Task: estimate the ωB97M-V//ωB97X-D3(BJ) result for gaseous ReO(NMe2) (name: (dimethylamido)oxorhenium) (remark: the singlet is spin-contaminated, so the true gap is probably about twice this).
Answer: electronic energy difference (singlet minus triplet) 0.31 eV

Q: What does PBE0-D3(BJ)//ωB97X-D3(BJ) give for gaseous SbO⁻ (triplet, anion of: antimony monoxide) (remark: the singlet is spin-contaminated, so the true gap is probably about twice this)?
A: The electronic energy difference (singlet minus triplet) is 0.23 eV.

Task: estimate the PBE0-D3(BJ)//ωB97X-D3(BJ) result for gaseous Hf(NH3) (name: amminehafnium) (remark: the singlet is spin-contaminated, so the true gap is probably about twice this).
Answer: electronic energy difference (singlet minus triplet) 0.29 eV

Task: estimate the B2GP-PLYP-D3(BJ)//ωB97X-D3(BJ) result for gaseous FeCpCl(CO) (name: carbonylchloro(cyclopentadienyl)iron) (remark: the singlet is spin-contaminated, so the true gap may differ much; a ground state's spin is unsure).
Answer: electronic energy difference (singlet minus triplet) 0.41 eV

Task: estimate the r2SCAN-D4//ωB97X-D3(BJ) result for gaseous TaF2⁺ (triplet, cation of: tantalum difluoride) (remark: the singlet is spin-contaminated, so the true gap is probably about twice this).
Answer: electronic energy difference (singlet minus triplet) 0.18 eV

Q: What does ωB97M-V//ωB97X-D3(BJ) give for gaseous IrCp(PMe3) (name: (cyclopentadienyl)(trimethylphosphine)iridium) (remark: the singlet is spin-contaminated, so the true gap is probably about twice this)?
A: The electronic energy difference (singlet minus triplet) is 0.21 eV.

Task: estimate the ωB97M-V//ωB97X-D3(BJ) result for gaseous MoF2(OH)⁻ (triplet, anion of: difluoro(hydroxo)molybdenum) (remark: the singlet is spin-contaminated, so the true gap is probably about twice this; a ground state's spin is unsure).
Answer: electronic energy difference (singlet minus triplet) 0.40 eV

Task: estimate the ωB97M-V//ωB97X-D3(BJ) result for gaseous CuF(dmap)⁺ (triplet, cation of: (1-dimethylamino-2-propoxo)fluorocopper) (remark: the singlet is spin-contaminated, so the true gap is probably about twice this; a ground state's spin is unsure; the ion is at best metastable).
Answer: electronic energy difference (singlet minus triplet) 0.05 eV